Computed values

Task: estimate the DFT-PBEsol result for KCaTa2O6 (Fm-3m).
Answer: lowest zone-center optical phonon frequency (negative if imaginary) -112.8 1/cm